DFT results

- a single Cr adatom on bare Si(100), with buckled dimers (p(2×2)): rev-vdW-DF2 (remark: the same calculation in r2SCAN+rVV10 missed its lab check on metal adatoms; the adatom is metastable, as it's lower once it enters or rearranges the surface) adsorption energy from the free atom (negative if bound) -2.828 eV
- bare Pd(111) slab, C atom (bonded to 3 H and O) of intact adsorbed MeOH, surface coverage 0.95 nm⁻²: RPBE ΔSCF on r2SCAN+rVV10 geometries (remark: not checked against measurements) core-level C 1s binding-energy shift (relative to C bonded to 3 H and O in gaseous MeOH, after adding the adsorbate-free surface's work function) -1.51 eV
- reaction N2H4* → 2 NH2* on Mo(110) precovered with 1.1 PhMe per nm², 1.75 nm² of surface per periodic cell: r2SCAN+rVV10//rev-vdW-DF2 (remark: the same calculation in rev-vdW-DF2 missed its lab check on clean surfaces' barriers; the clean surface's cell may differ in width) energy of the transition state less that on the clean surface, both relative to the gas 0.22 eV
- wurtzite cadmium sulfide [P63mc, #186], Pd substituting for Cd: DD-RSH-CAM highest stable charge 1 e, lowest stable charge -1 e
- amorphous In-Ga-Zn oxide (In:Ga:Zn = 1:4:1), Ga atom (neighbours O at 1.82, 1.85, 1.87 and 1.90 Å; nearest metal Zn at 2.98 Å), defect-free, quenched sample 5: r²SCAN (remark: not checked against measurements; a learned potential made the glass) initial-state Ga 1s binding-energy shift (relative to its element's mean in the defect-free film) -0.04 eV
- adsorbate-free GaN(10-10), ordered monolayer of the carboxylic acid C8H8O2 (R-COOH → RCOO* + H*, R = benzyl, H* on a surface anion), surface density 4.06 molecules per nm², 2 in each cell: rev-vdW-DF2 (remark: this kind of calculation missed its lab check) monolayer thickness (from the uncoated surface's top atom to the molecules', not counting H) 6.9 Å
- α-Al2O3(0001) (hydroxylated, bridging OH: 15.3 nm⁻²), band of the C-C stretch of CH3 bonded to C (mixed with the C-C stretch of CH2 bonded to C and Si; one mode per cell) at the reacting site after the step O-H* + Si(nPr)Cl3 → O-Si(nPr)Cl2* + HCl, cell covering 1.4 square nanometres: PBEsol (remark: such values missed their lab check in r2SCAN+rVV10; the product may have lower forms) harmonic wavenumber 1033 cm-1
- GaSb [F-43m], interstitial O at the Ga core of the 30° Shockley partial, Burgers vector 1/6⟨112⟩, line along ⟨110⟩, glide plane (111), core structure: glide set, with its core atoms paired along the line, one defect per 17.3 Å of line: r²SCAN distance from O to its nearest atom (at the core, charge 0) 1.79 Å, Löwdin charge of O (at the core, charge 0) -0.78 e, distance of its best site from the core's centre (charge 0) 0.2 Å, excess Voronoi volume of its best site in the clean core (charge 0) 1.8 %
- A-lanthanum oxide, complex of Al substituting for La and F substituting for O, charge +1, at a 6-fold site of O, Cs symmetry, local vibrational mode: the highest of 4, mainly a stretch of O-Al: r²SCAN share of the mode's kinetic energy (on the defect's Al) 0.43, share of the mode's kinetic energy (on an O 1.80 Å from the defect's Al, the highest in share of 3 such) 0.32, share of the mode's kinetic energy (on an O 1.80 Å from the defect's Al, the 2nd highest in share of 3 such) 0.10, share of the mode's kinetic energy (on an O 1.80 Å from the defect's Al, the 3rd highest in share of 3 such) 0.08, angle of the motion from the c axis (for the defect's Al) 88 degrees
- the aqueous cleavage of the Si-N bond of Si(OH)3-NHSiH3 (a cluster model of silicon nitride) by HF2⁻, 6 further explicit waters, etchant at 1 mol/L, associative path: PBE0-D3(BJ)/SMD//B3LYP-D4 (remark: this method missed its lab check; ωB97M-V's Si-N barriers are far below those from measured etch rates) Gibbs energy barrier at 25 °C (largest rise from the reactants or any minimum reached first) 55.0 kJ/mol, log10 of the Eyring rate per bond in s⁻¹ (25 °C, 1 mol/L of etchant) 3.2
- monoclinic HfO2 [P21/c], Sc on Hf's site next to Sn on Hf's site, charge 0, spin 1/2, about C1 symmetry, nucleus: O with 3 Hf at 2.04 to 2.19 Å, 2.69 Å from the atom with the most spin: DD-PBE0 on HSE06 geometries isotropic ¹⁷O hyperfine coupling a -11.1 MHz, axial ¹⁷O hyperfine coupling b (A∥ = a + 2b) -10.7 MHz, net spin on the atom (in its Voronoi cell) 0.061 electrons
- HfO2:(Sr,Nb) in the polar Pca2₁ phase, on 3.12% and 6.25% of cation sites respectively, fully relaxed, single Hf29Nb2SrO64 SQS: HSE06 (remark: not checked against measurements) lattice constant a 5.257 Å, lattice constant b 5.041 Å, lattice constant c 5.072 Å